Crystal; Symmetry; Method; Remark; Result
Sr₂Cu₂Al; C2/c; DFT (r2SCAN); -; "Sr 4d partial density of states at the Fermi level per eV per Sr atom 0.59; Cu 3d partial density of states at the Fermi level per eV per Cu atom 0.11; Al 3p partial density of states at the Fermi level per eV per Al atom 1.00"
Sc₆AsTe₃S₂; C2/m; DFT (r2SCAN); -; "Drude plasma frequency 2.72 eV; root-mean-square Fermi velocity 3.76 ×10⁵ m/s; ρ0λ product 26.4 ×10⁻¹⁶ Ω m²; lowest plasma frequency ωp 1.57 eV; maximum plasma frequency 3.20 eV; ρ0λ along the best axis 19.6 ×10⁻¹⁶ Ω m²"
CaPt5As; R-3; DFT (r2SCAN); -; computed band gap including spin-orbit coupling 0.00 eV
Tl2CoF4; C2/m; r²SCAN+U; elastically unstable; "elastic constant C44 -0.8 GPa; elastic constant C55 7.6 GPa; elastic constant C66 25.1 GPa; elastic constant C15 -2.3 GPa; elastic constant C25 3.6 GPa; elastic constant C35 5.5 GPa"
Nb₃WMo₄; P4/mmm; DFT (r2SCAN); -; "imaginary part of the interband dielectric function at 3 eV 21; imaginary part of the interband dielectric function at 5 eV 21"
RbKV2O6; C2/c; r²SCAN shifted to the HSE06 gap; -; "n(589 nm) at 8° from c 1.75; RI at 589 nm (along b) 1.86; refractive index n for 589 nm light polarised nearly normal to the b–c plane 1.91"
ScTa₄C₄; I4/m; DFT (r2SCAN); -; ΔHf -0.79 eV atom⁻¹
KYb2F7; Cmmm; DFT (r2SCAN); -; density ρ 5.29 g/cm^3
VRhIr2; Cmcm; DFT (r2SCAN); -; "closest V–Ir contact distance 2.66 Å; closest V–Rh contact distance 2.66 Å"
Hf₂ZrNi₉; P4/mmm; DFT (r2SCAN); -; "CIELAB lightness L* 84; a* coordinate in CIELAB color space -4; color parameter b* 4; CIELAB chroma 6"
P₅N₅Br₁₀; P1̄; r²SCAN+rVV10; -; computed electronic band gap 3.71 eV
LuPd3; Pm-3m; DFT (r2SCAN); -; ΔHf -0.92 eV atom⁻¹
KLi₆IrO₆; R3̄m; DFT (r2SCAN); -; "magnitude of the Ir spin magnetic moment with spin-orbit coupling 0.78 μ_B; magnitude of the O spin magnetic moment with spin-orbit coupling 0.08 μ_B"
Zr₂Mo; Cmcm; DFT (r2SCAN); -; "average Bader charge of Zr 0.72 e; average Bader charge of Mo -1.45 e"
SnBi₃; Pmmn; r²SCAN+rVV10; -; resistivity–mean free path product along the worst axis 28.1 ×10⁻¹⁶ Ω m²
BaZnBe₂(BO₃)₂F₂; P3̄; DFT (r2SCAN); -; "principal EFG component Vzz at the Ba site 7.94 ×10²¹ V/m²; asymmetry parameter of the electric field gradient at Ba 0.00; Ba quadrupolar coupling constant CQ (absolute value) 45.3 MHz; highest zero-field quadrupole resonance frequency of the Ba nuclei 22.7 MHz; principal EFG component Vzz at the Zn site -2.42 ×10²¹ V/m²; asymmetry parameter of the electric field gradient at Zn 0.00"